Simulation summary

Formula, System, Theory, Remark, Result
amorphous In-Ga-O with In:Ga = 1:2, "In atom (with a share of the trapped electrons; neighbours O at 2.09, 2.12, 2.25 and 2.30 Å; nearest metal In at 2.82 Å; 2.74 Å from the defect) at interstitial H (charge -1; as a hydroxyl; nearest metals Ga at 2.5 Å, Ga at 2.6 Å, In at 2.7 Å, In at 3.2 Å and Ga at 3.2 Å)", r2SCAN ΔSCF, "not checked against measurements; a learned potential made the glass; metals trap two of the electrons, and in HSE06 such forms are almost never as stable as charge +1; without the cell's charged background, about 0.2 eV higher per unit of positive charge", In 3d core-level shift (CLS) from the mean In binding energy in the pristine film -0.57 eV
amorphous phase of In-Ga-Zn-O with 1:1:2 cation stoichiometry, "In atom (with a share of the trapped electrons; neighbours O at 2.11 and 2.16 Å; nearest metal Ga at 3.18 Å; 2.97 Å from the defect) at interstitial H (charge -1; as a hydroxyl; nearest metals Ga at 2.3 Å, Zn at 2.4 Å, In at 3.0 Å, Ga at 3.1 Å and In at 3.1 Å)", LAK ΔSCF on r2SCAN geometries, "not checked against measurements; a learned potential made the glass; it may ionize in a larger cell; metals trap two of the electrons, and in HSE06 such forms are almost never as stable as charge +1; without the cell's charged background, about 0.2 eV higher per unit of positive charge", In 3d core-level shift (CLS) from the mean In binding energy in the pristine film -0.79 eV
amorphous phase of In-Ga-Zn-O with 3:1:1 cation stoichiometry, "In atom (with a share of the trapped electrons; neighbours O at 2.21, 2.23, 2.29 and 2.42 Å; nearest metal In at 3.22 Å; 1.77 Å from the defect) at an O vacancy (charge 0; the missing O was bonded to 4 In; nearest metals In at 1.8 Å, In at 2.1 Å, In at 2.4 Å, In at 2.6 Å and In at 3.8 Å)", r2SCAN ΔSCF, not checked against measurements; a learned potential made the glass, In 3d core-level shift (CLS) from the mean In binding energy in the pristine film -0.14 eV
amorphous Al2O3 film on amorphous InGaZn4O7, In atom (bonded to 6 O at 2.15 to 2.41 Å; bonded to the added O; 0.6 Å into the amorphous InGaZn4O7 from the interface) at interstitial O (charge 0; 2.5 Å into the amorphous InGaZn4O7 from the interface) in a stack, PBEsol ΔSCF on HSE06 geometries, atoms' shifts narrowly missed their lab check; one small model of the interface; includes a wider rearrangement of the stack; atoms move off their sites, "In 3d BE shift (reference: mean peak position inside the amorphous InGaZn4O7, defect absent) 0.28 eV; initial-state component of the In 3d binding-energy shift, referenced to the average peak position inside the pristine a-InGaZn4O7 0.17 eV; final-state term in ΔEB(In 3d), taking the interior mean of the defect-free amorphous InGaZn4O7 as zero 0.11 eV"